Calculated properties

r2SCAN+rVV10 predicts that BaCa2As2 [No. 164] has a bulk modulus B of 40 GPa.
r2SCAN gives Hf2NiGa3 [No. 8] a bulk modulus B of 141 GPa.
r2SCAN+U predicts that Ba2Ti11O24 [No. 1] has a bulk modulus B of 127 GPa.
r2SCAN gives HfZr4C4 [No. 12] a bulk modulus B of 187 GPa.
r2SCAN gives BaBS3 [P1] a bulk modulus B of 27 GPa.
r2SCAN+rVV10 predicts that Sc2SiSe [I41/amd] has a bulk modulus B of 84 GPa.
r2SCAN predicts that Cr2Th3N6 [I4/mmm] has a bulk modulus B of 212 GPa.
r2SCAN+rVV10 gives BaSrMgAs2 [No. 36] a bulk modulus B of 41 GPa.
r2SCAN gives Fe2CoB2 [No. 127] a bulk modulus B of 241 GPa.
r2SCAN gives ScPd5Al2 [I4/mmm] a bulk modulus B of 162 GPa.
r2SCAN gives V3S [No. 121] a bulk modulus B of 213 GPa.
r2SCAN predicts that Sr6Ni [Pnma] has a bulk modulus B of 13 GPa.
r2SCAN predicts that Co5Al [No. 189] has a bulk modulus B of 203 GPa.
r2SCAN predicts that Fe5Co3 [No. 229] has a bulk modulus B of 207 GPa.
r2SCAN predicts that CrRh6Zn5 [No. 65] has a bulk modulus B of 198 GPa.
r2SCAN predicts that TaVNi [No. 38] has a bulk modulus B of 223 GPa.
r2SCAN predicts that Mg2CdSe3 [No. 9] has a bulk modulus B of 50 GPa.
r2SCAN gives Ti4MoCo [No. 38] a bulk modulus B of 140 GPa.
r2SCAN+rVV10 gives Na6BaI8 [No. 225] a bulk modulus B of 16 GPa.
r2SCAN gives antiperovskite Mn3PdN [Pm-3m] a bulk modulus B of 135 GPa.
r2SCAN gives CuGaSeS [No. 9] a bulk modulus B of 77 GPa.
r2SCAN predicts that Zr3Cr2Ga6 [No. 59] has a bulk modulus B of 107 GPa.
r2SCAN gives MgRhSb [No. 216] a bulk modulus B of 107 GPa.
r2SCAN predicts that HfTi3N [No. 221] has a bulk modulus B of 160 GPa.
r2SCAN gives VCoSi [No. 62] a bulk modulus B of 194 GPa.
r2SCAN gives Ti5Si4 [No. 92] a bulk modulus B of 151 GPa.
r2SCAN predicts that ordered Zr1.5Ti0.5Cu [No. 99] has a bulk modulus B of 118 GPa.
r2SCAN+rVV10 predicts that InMo3Te3 [P63/m] has a bulk modulus B of 43 GPa.
r2SCAN gives cubic double perovskite Ba2FeMoO6 a bulk modulus B of 158 GPa. Experiment gives Ba2FeMoO6 (tetragonal double perovskite, I4/mmm) a bulk modulus of 190 GPa (290 K, equation-of-state fit to 4.7 GPa, pressure derivative 4, high-pressure neutron diffraction).
r2SCAN gives NaCaCl3 [R-3] a bulk modulus B of 26 GPa.
r2SCAN gives Ce2Rh4Pt2B [P4/mmm] a bulk modulus B of 190 GPa.
r2SCAN gives Ti2SnN [No. 194] a bulk modulus B of 140 GPa.